Simulation summary

Q: What does HSE06 give for tetragonal cuprous mercuric iodide (+3% uniaxial strain along [001]) (remark: without LO-TO splitting)?
A: The highest-frequency Γ mode without LO–TO splitting is 128 1/cm.

Q: What does SevenNet-l3i5 (machine-learned potential) give for trigonal Cu2CaTe2 in P-3m1, trigonal (remark: without LO-TO splitting)?
A: The highest-frequency Γ mode without LO–TO splitting is 174 1/cm.

Task: estimate the PET-OMat-S+D3(BJ) (machine-learned potential) result for hexagonal TaKSe2 in P-6m2, hexagonal (remark: without LO-TO splitting).
Answer: highest-frequency Γ mode without LO–TO splitting 272 1/cm

Task: estimate the HSE06 result for orthorhombic HgCdZn2S3Se in Amm2, orthorhombic (remark: without LO-TO splitting).
Answer: highest-frequency Γ mode without LO–TO splitting 302 1/cm

Q: What does HSE06 give for tetragonal Zn6AgBa in P4/mmm, tetragonal (remark: without LO-TO splitting)?
A: The highest-frequency Γ mode without LO–TO splitting is 167 1/cm.

Q: What does PET-OMat-S (machine-learned potential) give for TiPdGe in P-62m (+0.5% uniaxial strain along [11-20]) (remark: without LO-TO splitting)?
A: The highest-frequency Γ mode without LO–TO splitting is 244 1/cm.

Task: estimate the PET-OMat-S (machine-learned potential) result for CuAlTe2 in I-42d (-2.4% biaxial strain in the (001) plane) (remark: without LO-TO splitting).
Answer: highest-frequency Γ mode without LO–TO splitting 321 1/cm

Q: What does r2SCAN give for orthorhombic Cu5Au3 in Cmmm, orthorhombic (+2.4% biaxial strain in the (001) plane) (remark: without LO-TO splitting)?
A: The highest-frequency Γ mode without LO–TO splitting is 203 1/cm.

Q: What does MACE-MPA-0 (machine-learned potential) give for rhombohedral RbCsH2 in R3m, rhombohedral (remark: without LO-TO splitting)?
A: The highest-frequency Γ mode without LO–TO splitting is 755 1/cm.

Q: What does r2SCAN give for rhombohedral ZnIr2Y in R3m, rhombohedral (remark: without LO-TO splitting)?
A: The highest-frequency Γ mode without LO–TO splitting is 220 1/cm.

Task: estimate the r2SCAN result for monoclinic ZnBa2O2Br2 in C2/m, monoclinic (on the lattice of Sr2ZnO2Br2) (remark: without LO-TO splitting).
Answer: highest-frequency Γ mode without LO–TO splitting 731 1/cm

Q: What does GFN1-xTB (tight binding) give for hexagonal titanium(II) sulfide in P-6m2, hexagonal (+1.5% shear strain between [1-100] and [0001]) (remark: without LO-TO splitting)?
A: The highest-frequency Γ mode without LO–TO splitting is 290 1/cm.